Calculated properties

an O vacancy in amorphous InGaZnO4 (cooled at 270 K/ps), 168-atom sample no. 1, Fermi level at the conduction band minimum, against ½O2 | HSE06 (remark: a learned potential made the glass; not checked against measurements; the highest saddle's energy is only estimated; corrected for the glass's own relaxation) | E_f + E_m (lowest formation energy, long-range migration barrier), q = +2: 3.90 eV